ZnCa4O5 [I4] / r2SCAN / V/N 13.0 Å^3/atom
Ca3AlSb3 [Pnma] / r2SCAN / phonon thermal conductivity κ_ph in the direction where it is highest, from the Boltzmann equation with r2SCAN at 300 K 2.54 W/mK
GaZn2NaSe4 [I-42m] / G0W0 with spin-orbit coupling / theoretical VBM–CBM gap 2.72 eV
TiNiF6 [R-3] / r2SCAN+U / site magnetic moment (max.) 1.76 μ_B / magnetization 0.00 T / energy of the lowest non-ferromagnetic order relative to the ferromagnetic state -2 meV per magnetic atom
Sr3SbBO3 [P63/mmc] / perturbation theory (r2SCAN) / high-frequency dielectric constant ε_∞ used in the AMSET calculation 4.7
PbFCl-type barium bromide fluoride / r2SCAN / bulk modulus B_0 41 GPa [measured: bulk modulus = 38 GPa]
LaTa4O12 [Im-3m] / r2SCAN / transport spin polarization (negative if minority spins dominate) -86 % / lowest plasma frequency ω_p along any direction 0.54 eV / maximum plasma frequency over all directions 0.54 eV / product of bulk resistivity and electron mean free path 182.5 10⁻¹⁶ Ω m² / best-axis resistivity scaling figure of merit ρ_0 × λ 182.5 10⁻¹⁶ Ω m² / resistivity scaling figure of merit ρ_0 × λ (worst axis) 182.5 10⁻¹⁶ Ω m²
ZrCuSiAs-type MnLaAsO / HSE06 / theoretical VBM–CBM gap 1.74 eV [measured: band gap = 1.1 eV (ZrCuSiAs type, approximate value)]